Computed values

With DFT-PBEsol, we obtain for Y₄HfZr₂O₁₂ (yttrium hafnium zirconium oxide) in P-1 an average volume per atom of 13.0 Å3/atom.
Calculations on Hf3VN4 in Pm-3m with DFT-PBEsol (remark: not the ground state) yield an average volume per atom of 10.9 Å3/atom.
With DFT-r2SCAN, we obtain for Ca2Sn2AsP in P4mm an average volume per atom of 26.4 Å3/atom.
Calculations on BaGa₄O₇ (barium gallium oxide) in P6₃/m with DFT-PBEsol yield an average volume per atom of 12.7 Å3/atom.